First-principles data

AgCu4Ru2 in R3m, biaxially strained by +0.75% in the (0001) plane; DFT (PBEsol); volume per atom: 13.0 Å³ per atom
NiAlAsSe in R3m; DFT (LDA); calculated bandgap energy: 0.00 eV
Ba3Hf2O9Sn in P4/mmm, at p = 1.5 GPa; DFT (r2SCAN); hole effective mass (harmonic mean over directions): 1.347 m₀
CaLaMg6 in P-6m2; MACE-MPA-0 (machine-learned potential); volume per atom: 27.1 Å³ per atom